| Crystal | Symmetry | Case | Theory | Result |
|---|---|---|---|---|
| InGaPAs | P3m1 | +1.6% biaxial strain in the (10-10) plane | PET-OMAD-S (machine-learned potential) | energy relative to the unstrained cell 4.631 meV/atom; mean in-plane stress, positive in tension 1.904 GPa |
| In3NAsSb | #156 | uniaxial [1-100] strain of +1% | MACE-MPA-0 (machine-learned potential) | energy relative to the unstrained cell 0.278 meV/atom; uniaxial stress, positive in tension 0.326 GPa |
| MgCdZnO3 | #156 | uniaxial [1-100] strain of -0.75% | GGA-PBEsol | energy relative to the unstrained cell 0.239 meV/atom; uniaxial stress, positive in tension -0.618 GPa |
| MgYAuGa | #216 | uniaxial [110] strain of -1% | HSE06 hybrid DFT | energy relative to the unstrained cell 0.647 meV/atom; uniaxial stress, positive in tension -0.858 GPa |
| CdHg2ZnTeS3 | #38 | strained +4.5% in shear between [010] and [001] | DFT-LDA | energy relative to the unstrained cell 4.631 meV/atom; shear stress 1.307 GPa |
| 3R-MoSe2 | R3m | -2.4% uniaxial strain along [0001], other dimensions held | r2SCAN+D3(BJ) | energy relative to the unstrained cell 2.343 meV/atom; uniaxial stress, positive in tension -1.419 GPa |
| AuAg3 | #139 | under biaxial strain of -3% in the (001) plane | MACE-MPA-0 (machine-learned potential) | energy relative to the unstrained cell 9.126 meV/atom; mean in-plane stress, positive in tension -2.994 GPa |
| Li2MgZnN2 | R3m | +3% shear strain between [11-20] and [1-100] | r2SCAN meta-GGA | energy relative to the unstrained cell 2.539 meV/atom; shear stress 2.746 GPa |
| chalcopyrite CdGeAs2 | - | strained +3.6% in shear between [001] and [110] | DFT-LDA | energy relative to the unstrained cell 4.098 meV/atom; shear stress 1.504 GPa |
| GaB2P3 | #156 | +1.6% biaxial strain in (0001), no Poisson relaxation | WC | energy relative to the unstrained cell 5.488 meV/atom; mean in-plane stress, positive in tension 4.112 GPa |
| Mg2AgInSe4 | #121 | under biaxial strain of +0.75% in the (100) plane | PET-OMat-S (machine-learned potential) | energy relative to the unstrained cell 0.383 meV/atom; mean in-plane stress, positive in tension 0.289 GPa |
| Ra2AsI | #166 | uniaxial [11-20] strain of -3% | PET-MAD-S 1.6 (machine-learned potential) | energy relative to the unstrained cell 3.257 meV/atom; uniaxial stress, positive in tension -0.652 GPa |